Simulation summary

Hf1 O4 W1 [P4/nmm, no. 129], (001) in-plane biaxial strain of +1% by PBEsol -> average volume per atom 10.3 Å³ per atom
Co3 Fe1 Si2 [C2/m, no. 12], ordered C2/m structure with 41% unlike-atom pairs by HSE06 (remark: doubtful: it includes the strain energy of another functional's geometry) -> total energy with respect to the C2/m configuration with 47% unlike-atom pairs 232 meV atom⁻¹
Ag2 Ba1 Sn1 Zn1 [Imm2, no. 44] by r2SCAN+SOC -> formation energy -0.32 eV/atom
Cd3 Mg1 Te6 Zn2 [Cm, no. 8] by HSE06 -> average volume per atom 32.9 Å³ per atom
Co3 Ni5 [I-4m2, no. 119] by PBEsol -> magnetic moment per atom 1.04 μ_B/atom
MnFe3Al2 [Cmmm] by LDA -> mean density of states in a window of roughly ±0.2 eV centred on EF 1.083 states/eV per atom, spin polarization P close to the Fermi level 41.09 %, maximum local spin moment 1.458 μ_B
FeIn4 [Im-3m], spins 120° spiral by rVV10 -> calculated band-gap energy 0.00 eV
SnSiN2 [Ima2], at 5 GPa by GW (G0W0@r2SCAN) -> calculated minimum direct band gap 2.088 eV